Computed values

According to ωB97M-V/SMD//B3LYP-D4, the intermediate in the aqueous cleavage of the Si-O bond of Si(CH2CH2CF3)(OH)2-OSiH3 (a cluster model of a low-k film or a silane's monolayer) by OH⁻ (3 further explicit waters, etchant at 1 mol/L, associative path; at this point: adduct) has a Si–O(leaving group) Wiberg bond index of 0.48, an IAO atomic charge at the Si centre of 1.77 e and an IAO charge on the leaving O of -1.02 e.

At the r2SCAN level, the Si-N pair (Si on Mo's site and interstitial N) in Mo in Im-3m (108-site supercell, 3.53 Å apart, sharing 2 host neighbours, N beside 6 Mo) shows a closest N-Mo contact of 1.94 angstrom.

According to ωB97M-V/C-PCM//B3LYP-D4, the aqueous Al(OH)2(H2O)-OAl(OH)2(H2O) + Cl⁻ reaction (Al–O cleavage, Al2O3 cluster model) (3 further explicit waters, etchant at 1 mol/L, a path on which the metal first binds the new group) (remark: this method missed its lab check; includes the metal's uptake of water; the metal may hold too few waters; forms with a further bridge, which can be much lower, were left out) has a Gibbs energy with respect to the infinitely separated reactants of the intermediate with the bond intact and a new group other than water coordinated to the metal at 25 °C of -10.5 kJ/mol and a Gibbs free energy change from the separated reactants to the product complex at 25 °C of 2.1 kJ/mol.

At the r2SCAN ΔSCF on r2SCAN+rVV10 geometries level, a Zr atom (in C9H17N2O3Zr; bonded to 2 N and 5 C, and to O of the surface) of the adsorbed product of the step O-Zr(C5H5)(NMe2)2* + O3 → O-Zr(C5H5)(NMe2)(NMeCH2-OOOH)* (earlier: ZrCp(NMe2)3 binds at O-H and loses NMe2 as HNMe2) on (101) surface of α-cristobalite SiO2 with a single-silanol density of 4.9 nm⁻² (coverage 0.61 per nm²) (remark: not checked against measurements; the product may have lower forms; less sure for a transition metal in a compound) shows a ΔEB(Zr 3d5/2) referenced to Zr bonded to 3 N and 5 C in gas-phase CpZr(NMe2)3 of 1.21 eV.

According to RPBE on r2SCAN+rVV10 geometries, a shorted capacitor of wurtzite Al0.86B0.14N (0001) between Ru(0001) electrodes (8 cation planes thick, ordered alloy with zigzag chains of the rarer cation, hcp Ru strained to fit the film, single domain) (remark: not checked against measurements; an interface reacted) has a normal component of the electric field within the film (negative if directed against the polarisation) of 3.7 MV/cm.

At the PBEsol level, the band of the C-H stretch of CH3 bonded to N (the higher in wavenumber of 2 such; 2 modes per cell) at the reacting site after the step SiMe3(NMe2) → SiMe3* + NMe2* on bare InAs(110) (1.6 nm² cell) (remark: the product may have lower forms) shows a mean length of the bonds involved in the stretch of 1.114 angstrom.

According to HSE06, a nearest-neighbor P_{Ge}–Bi_{Ge} pair in germanium (at the measured lattice, charge +1, spin 1/2, about Cs symmetry, nucleus: Ge with 4 Ge at 2.44 to 2.45 Å, 8.35 Å from the atom with the most spin, mean of 2 alike) (remark: this charge is never the stable one; the isotropic part lacks core polarization) has a ⁷³Ge Fermi contact hyperfine interaction of -16.0 MHz and a ⁷³Ge axial hyperfine parameter b (defined by A∥ = a + 2b) of -0.74 MHz.

According to B3LYP-D4/C-PCM, the second transition state in the aqueous cleavage of the Ge-O bond of GeF3-OSi(OH)3 (a cluster model of Ge silicate) by HCl (3 further explicit waters, etchant at 1 mol/L, its parts already together, associative path; at this point: Ge-O forms) has an internuclear distance of the scissile Ge–O bond to the leaving group of 1.802 angstrom, an imaginary frequency magnitude of 69 cm-1, a bond-forming Ge–O distance of 2.730 angstrom and a ∠(forming bond, bond to LG) of 75 °.

According to RPBE, substitutional Sb on the Si site at the Si-terminated CoSi2(111)/Ta-terminated WC-type TaN(0001) coincidence interface (one solute atom per 0.86 nm², matched at 7:12 surface cells, rotated by 10.9°, TaN strained by -2.2% and -2.2%) (remark: not checked against measurements; an idealized interface, with no sites tried inside the TaN) has a minimum segregation energy over all sites, relative to a substitutional site in bulk CoSi2 (negative if bound) of -0.30 eV.

According to RPBE-D3//r2SCAN+rVV10, N(SiH3)3/bare GaN(10-10) (coverage 1.01 per nm², intact) (remark: not checked against measurements; at best metastable, as a reacted form is lower in r2SCAN+rVV10) has an E_slab+ads − E_slab − E_ads,free of -1.02 eV.

At the DD-PBE0 on HSE06 geometries level, a nearest-neighbor S_{As}–Ga_{As} pair in gallium arsenide (charge +1, spin 1, about Cs symmetry, nucleus: As with 4 Ga at 2.45 to 2.47 Å, 4.02 Å from the atom with the most spin, mean of 2 alike) (remark: the ground state is unsure; the isotropic part lacks core polarization) shows a ⁷⁵As isotropic hyperfine coupling constant a_iso of 15.3 MHz and a ⁷⁵As dipolar hyperfine coupling A_dip (A∥ = A_iso + 2A_dip) of 11.5 MHz.

At the ωB97M-V/SMD//B3LYP-D4 level, HF2⁻-mediated Si–O bond scission in the SiO2 model cluster Si(OH)3-OSiH3 in water (6 further explicit waters, etchant at 1 mol/L, associative path) (remark: this method missed its lab check) shows a free energy of the pre-reaction complex with respect to the isolated reactants at 25 °C of 10.8 kJ/mol, a free energy of the Si–F bond-forming transition state TS1 relative to the isolated reactants at 25 °C of 56.1 kJ/mol, a ΔG(INT) vs. separated reactants (adduct, 25 °C) of 34.3 kJ/mol, a ΔG_TS2 (Si-O breaking + H transfer, T = 25 °C, relative to the free reactants) of 50.0 kJ/mol and a Gibbs free energy change from the separated reactants to the product complex at 25 °C of 15.8 kJ/mol.